Calculated properties

r2SCAN+rVV10 gives Bi2SeS2 (space group Immm) a formation energy of -0.37 eV/atom.
r2SCAN predicts that melilite-type Ho$_{2}$Be$_{2}$SiO$_{7}$ has a formation energy of -3.48 eV/atom.
r2SCAN gives Dy(SeO3)Cl (space group Pnma) a formation energy of -2.24 eV/atom.
r2SCAN gives Ca2 P2 Zn1 (space group Cmc2$_{1}$, no. 36) a formation energy of -1.16 eV/atom.
r2SCAN+rVV10 predicts that HfSnO3 (space group R-3) has a formation energy of -2.75 eV/atom.
r2SCAN predicts that La6Ge2RuS14 (space group P3) has a formation energy of -1.84 eV/atom.
r2SCAN+rVV10 predicts that Pd1 Se3 Sn1 (space group C2/m, no. 12) has a formation energy of -0.37 eV/atom.
r2SCAN+rVV10 predicts that Mg5Te4Se (space group P3m1) has a formation energy of -1.10 eV/atom.
r2SCAN gives Cd2 Cu1 In1 S4 (space group I$\bar{4}$2m, no. 121) a formation energy of -0.71 eV/atom.
r2SCAN+rVV10 gives As2 Ge3 Te6 (space group R3m, no. 160) a formation energy of -0.02 eV/atom.
r2SCAN gives Ga1 La3 O6 (space group Cmc2$_{1}$, no. 36) a formation energy of -3.34 eV/atom.
r2SCAN+rVV10 predicts that BaUS3 (space group Pnma) has a formation energy of -2.11 eV/atom.